DFT results

## amorphous mixed oxide of indium, gallium and zinc in the atomic proportions 5:1:3, O atom (bonded to 3 In and 1 Zn; 2.36 Å from the defect) at an O vacancy (charge 0; the missing O was bonded to 3 In; nearest metals In at 2.0 Å, Zn at 2.2 Å, In at 2.4 Å, In at 2.5 Å and In at 2.9 Å)
DFT (r2SCAN) results
remark: not checked against measurements; a learned potential made the glass; the structure isn't a minimum in HSE06; it may ionize in a larger cell; with the core hole its sign may differ
initial-state O 1s core-level shift (CLS) from the mean O binding energy in the defect-free film: 0.15 eV
initial-state ΔBE(O 1s) vs. the same atom without the defect: 0.46 eV

## Ru monomer on Ta(110) with a quarter of the first-layer atoms replaced by Al
r²SCAN+rVV10 results
remark: not checked against measurements; the added element's arrangement is assumed
lowest hopping diffusion barrier: 1.165 eV
energy barrier for the exchange mechanism with a surface atom: 1.351 eV

## gaseous GaHBr2, name: dibromohydridogallium
PBE0-D3(BJ)//ωB97X-D3(BJ) results
remark: not checked against measurements
adiabatic ionization energy: 9.99 eV
vertical EA: 0.32 eV
adiabatic electron affinity EA_ad: 1.44 eV
E(neutral) − E(anion) at the anion's equilibrium geometry: 2.55 eV

## single F atom adsorbed on suspended single-layer black phosphorus
r²SCAN+rVV10 results
remark: not checked against measurements
binding energy of the free neutral atom to the sheet (positive if bound): 2.97 eV